First-principles data

TiNb5 (space group C2/m); r2SCAN meta-GGA; unit-cell edge length a 4.638 angstrom; b 13.98 angstrom; cell parameter along the c axis 3.303 angstrom
W2Mn4GeSi (space group P4/mmm); HSEsol; theoretical VBM–CBM gap 0.00 eV
NbSe2 (space group P-6m2), Si substituting for Se (site 4 of 4), 1 in 24; HSE06+D3(BJ); N(E) within ~0.4 eV of E_F 0.572 states/eV per atom
TaNb11(001) slab (space group Immm), 14.8 Å thick layer; HSE06 hybrid DFT; theoretical VBM–CBM gap 0.00 eV
Ga4GeSb2Te (space group I-42m), bismuth dopant on an antimony site, substitution level 1/10; DFT (PBEsol); theoretical energy of the lowest unoccupied state relative to the highest occupied state 0.000 eV
GaAlNSb (space group Cc); HISS+SOC; theoretical VBM–CBM gap 1.47 eV
TiSnNbS6 (space group Cm); HSE06+D3(BJ); N(E) within ~0.4 eV of E_F 0.250 states/eV per atom
LaNi2Al3 (space group P6/mmm), neutral aluminum vacancy, 36-site supercell, all Δμ = 0 relative to the elemental phases; PET-OMat-S (machine-learned potential); energy of formation 2.11 eV